First-principles data

Task: estimate the HSE06@PBE result for In6Al5GaP10As2 [P1].
Answer: calculated VBM–CBM gap 1.82 eV